Simulation summary

formula & symmetry & system & lab value & functional & result \\
\hline
Ag$_{3}$SrSF & P4/nmm & - & - & r2SCAN meta-GGA & density 6.98 g/cm³; energy above competing phases 21 meV/atom; states at Fermi level 0.07 per eV per atom \\
Tc$_{5}$Si$_{3}$ & I4/mcm & - & - & r2SCAN meta-GGA & energy of formation -0.4 eV per atom \\
SnZnN$_{2}$ & P$\bar{4}$m2 & - & - & HSE06 with spin-orbit coupling where it matters, at 300 K & density-of-states mass of the electrons in HSE06 0.11 mₑ \\
Ir$_{3}$Rh$_{2}$Fe$_{3}$ & P4/mmm & - & - & r2SCAN meta-GGA & energy of formation -0.1 eV per atom \\
Pt$_{3}$Ge$_{2}$ & Pnma & - & - & r2SCAN meta-GGA & density 15.06 g/cm³; energy above competing phases 5 meV/atom; cohesive energy 5.40 eV/atom; states at Fermi level 0.30 per eV per atom \\
La8Mg & I4/mmm & - & - & DFT (PBEsol) & energy of formation 0.0 eV per atom \\
Ga$_{10}$Zn$_{2}$SiAs$_{2}$Te$_{13}$ & P1 & - & - & r2SCAN+rVV10 & volume 29 Å³ per atom \\
Ca2Mo2C3 & C2/m & spin-orbit: if heavy & - & linear response in r2SCAN & electron-phonon coupling λ in r2SCAN, with any correction for spin-orbit coupling 0.42 \\
ScPb$_{2}$SbO$_{6}$ & R3 & - & - & Meep, on r2SCAN with the gap of HSE06 & wire-grid extinction ratio at 193 nm 37.2 dB; wire-grid transmittance at 193 nm 28 % \\
wulfenite (MoPbO$_{4}$) & - & - & size of the birefringence 0.122 (wulfenite, at 589 nm), refractive index 2.386 (at 633 nm) & an independent-particle absorption spectrum (r2SCAN, shifted to HSE06's gap) & theoretical height of the onset of absorption above the band gap 0.14 eV; birefringence at 589 nm 0.107; refractive index at 589 nm 2.36 \\
CuZnO2 & P42/mmc & temperature: 300 & - & Boltzmann equation in PET-OMat, on a structure that the potential relaxed and DFT didn't & mean width of the phonons, as a share of their frequency, at 300 K by the Boltzmann equation in a learned potential 1.52 %; share of the lattice thermal conductivity that is tunnelling between modes at 300 K by the Boltzmann equation in a learned potential 1.80 %; share of the heat-carrying phonons' scattering that is by four-phonon collisions at 300 K by the Boltzmann equation in a learned potential 13.6 %; free path beyond which half of the heat is carried at 300 K by the Boltzmann equation in a learned potential 33.4 nm \\
Cs$_{4}$Te$_{3}$S$_{3}$ & P1 & - & - & r2SCAN+rVV10 & change of the mean refractive index with pressure 126.38 10⁻³ per GPa; largest stress-optic coefficient 153.2 per TPa; largest acousto-optic figure of merit for longitudinal sound 1227.41 10⁻¹⁵ s³/kg; largest Brillouin figure n⁷p²/ρv 8498.5 10⁻⁹ m² s/kg \\